Q: What does LDA give for a (100)-oriented CaBaSb surface [P4/nmm, tetragonal] (thickness t = 7.4 Å) (remark: doubtful: it includes the strain energy of another functional's geometry)?
A: The surface energy is 0.61 J/m2.

Task: estimate the PBEsol result for a (11-20)-oriented AlSrSiH surface [P3m1, trigonal] (thickness t = 4.2 Å).
Answer: surface energy 1.02 J/m2

Q: What does PBEsol give for the (101) surface of Gd2CoAl4Ge2 [I4/mmm] (8.0 Å film)?
A: The surface energy is 1.59 J/m2.

Q: What does r2SCAN give for a (100)-oriented Ga5Ti2 surface [P4/mbm, tetragonal] (thickness t = 13.6 Å)?
A: The surface energy is 1.65 J/m2.

Task: estimate the PBEsol result for the (010) surface of Ba2AuSe [Pmmn] (13.1 Å film).
Answer: surface energy 0.36 J/m2

Task: estimate the rev-vdW-DF2 result for a (100)-oriented Ni2YbGe2 surface [I4/mmm, tetragonal] (thickness t = 8.0 Å) (remark: doubtful: it includes the strain energy of another functional's geometry).
Answer: surface energy 1.39 J/m2

Q: What does r2SCAN give for a (110)-oriented PdIrNb2 surface [P4/mmm, tetragonal] (thickness t = 6.0 Å)?
A: The surface energy is 2.39 J/m2.

Q: What does PET-OMAD-S (machine-learned potential) give for a (100)-oriented Pd3Ta surface [Pmmn, orthorhombic] (thickness t = 6.8 Å)?
A: The surface energy is 1.97 J/m2.

Q: What does mBEEF give for a (001)-oriented AlCoTi surface [Cmcm, orthorhombic] (thickness t = 10.0 Å) (remark: doubtful: it includes the strain energy of another functional's geometry)?
A: The surface energy is 2.15 J/m2.

Q: What does HSE06 give for a (101)-oriented AlGaSrSe4 surface [P4/nbm, tetragonal] (thickness t = 4.8 Å)?
A: The surface energy is 0.27 J/m2.

Task: estimate the r2SCAN result for a (110)-oriented MoW5Ta4 surface [P4/mmm, tetragonal] (thickness t = 6.8 Å).
Answer: surface energy 3.28 J/m2

Task: estimate the WC result for a (11-20)-oriented CrTiC surface [R3m, rhombohedral] (thickness t = 8.9 Å) (remark: doubtful: it includes the strain energy of another functional's geometry).
Answer: surface energy 3.05 J/m2

Q: What does vdW-DF-cx give for a (101)-oriented Fe2BaSe4 surface [I4/m, tetragonal] (thickness t = 12.9 Å) (remark: not the ground state; doubtful: it includes the strain energy of another functional's geometry)?
A: The surface energy is 0.99 J/m2.

Task: estimate the MACE-MPA-0 (machine-learned potential) result for a (10-10)-oriented LuNaO2 surface [R-3m, rhombohedral] (thickness t = 9.5 Å).
Answer: surface energy 1.64 J/m2

Q: What does SevenNet-0 (machine-learned potential) give for a (110)-oriented M-NbGdO4 surface (thickness t = 14.4 Å)?
A: The surface energy is 0.95 J/m2.

Q: What does PET-OMAD-S (machine-learned potential) give for the (010) surface of ZrTe2 [C2/m] (3.9 Å film)?
A: The surface energy is 0.58 J/m2.

Q: What does PET-OMAD-S (machine-learned potential) give for the (010) surface of Ba3Zn4Ge2 [C2/m] (6.6 Å film)?
A: The surface energy is 0.69 J/m2.

Q: What does PBEsol give for a (101)-oriented NiPd5 surface [P4/mmm, tetragonal] (thickness t = 7.9 Å)?
A: The surface energy is 2.04 J/m2.

Task: estimate the optB86b-vdW result for a (100)-oriented RuSeTe surface [P2_1/c, monoclinic] (thickness t = 12.3 Å) (remark: doubtful: it includes the strain energy of another functional's geometry).
Answer: surface energy 1.05 J/m2

Q: What does PBEsol give for a (001)-oriented Ti6C2O surface [P4_2/mnm, tetragonal] (thickness t = 18.3 Å)?
A: The surface energy is 3.36 J/m2.

Q: What does SG4 give for the (10-11) surface of PdPt2Sb2 [R-3m] (10.3 Å film) (remark: doubtful: it includes the strain energy of another functional's geometry)?
A: The surface energy is 1.13 J/m2.

Task: estimate the r2SCAN+SOC result for the (11-20) surface of Ta2TiSiC4 [P3m1] (4.9 Å film) (remark: doubtful: it includes the strain energy of another functional's geometry).
Answer: surface energy 2.04 J/m2

Q: What does PET-MAD-S 1.6+D3(BJ) (machine-learned potential) give for the (11-20) surface of Cd3HgS2Te2 [P3m1] (8.7 Å film)?
A: The surface energy is 0.31 J/m2.

Q: What does PET-OMAD-S (machine-learned potential) give for a (010)-oriented CuLa2Si2 surface [C2/m, monoclinic] (thickness t = 6.3 Å)?
A: The surface energy is 1.18 J/m2.

Q: What does LDA give for a (010)-oriented Sn5Se6 surface [C2/m, monoclinic] (thickness t = 18.4 Å) (remark: doubtful: it includes the strain energy of another functional's geometry)?
A: The surface energy is 0.60 J/m2.

Task: estimate the HSE06 result for a (11-20)-oriented Cd3MgS2Se2 surface [R3m, rhombohedral] (thickness t = 6.3 Å).
Answer: surface energy 0.41 J/m2

Task: estimate the CHGNet 0.3.0 (machine-learned potential) result for the (100) surface of LuCoO3 perovskite [Pnma] (5.4 Å film).
Answer: surface energy 0.78 J/m2

Task: estimate the GAM result for a (11-20)-oriented TlY2RbS4 surface [P-6m2, hexagonal] (thickness t = 10.0 Å) (remark: doubtful: it includes the strain energy of another functional's geometry).
Answer: surface energy 0.53 J/m2

Q: What does EAM (force field) give for a (001)-oriented AlCo8 surface [I4/mmm, tetragonal] (thickness t = 5.2 Å)?
A: The surface energy is 1.95 J/m2.

Task: estimate the r2SCAN+SOC result for a (11-20)-oriented InScSe2 surface [R3m, rhombohedral] (thickness t = 5.7 Å) (remark: doubtful: it includes the strain energy of another functional's geometry).
Answer: surface energy 0.55 J/m2

Q: What does r2SCAN+SOC give for a (100)-oriented TiGeO4 surface [I-4m2, tetragonal] (thickness t = 7.4 Å) (remark: doubtful: it includes the strain energy of another functional's geometry)?
A: The surface energy is 0.90 J/m2.

Q: What does r2SCAN give for a (100)-oriented RuLa2Ca surface [C2/m, monoclinic] (thickness t = 12.6 Å)?
A: The surface energy is 0.44 J/m2.